Simulation summary

tetragonal Ni5AlSe (P4/mmm, No. 123) | r²SCAN | crystal density: 7.87 g cm⁻³ | energy relative to competing phases: 90 meV per atom | E_coh per atom: 4.48 eV per atom | DOS(E_F): 0.63 per eV per atom
hexagonal BaAlSi (P-6m2, No. 187) | r²SCAN+rVV10 | cell volume per atom: 27.6 Å^3/atom